Computed values

Compound	Space group	System	Theory	Median mean free path (MFP) of heat-conducting phonons [nm]	Median group velocity v_g of the heat carriers [km/s]	κ-weighted median phonon relaxation time [ps]
Sr2FeO3Cl	P4/nmm	at 600 K	r2SCAN+U	8.3	2.7	2.8
BaCa2Bi2	P-3m1	at 600 K	r2SCAN+rVV10	17	1.6	10
TlTmTe2	#166	T/K = 300	r2SCAN+rVV10	15	1.4	10
tristrontium dibismuthide	#148	T/K = 300	r2SCAN+rVV10	25	1.6	14
DySCl	#14	T/K = 300	r²SCAN	17	2.1	8.1
Cd2Sn2AsP3	#5	T/K = 300	r2SCAN+rVV10	310	2.4	140
HgCdTe2	Cm	at 300 K	r2SCAN+rVV10	14	1.4	9.5
SrMnAsF	#129	T/K = 300	r²SCAN	26	2.4	9.9
BaGa2B2O7	Cmcm	at 600 K	r²SCAN	13	2.7	4.4
YRhTe	#216	T/K = 300	r²SCAN	26	2.3	10
Ca2BiCrO6	#11	T/K = 600	r2SCAN+U	15	3.2	3.6
Ag3TaSe4	P-43m	at 300 K	r2SCAN+rVV10	43	1.3	33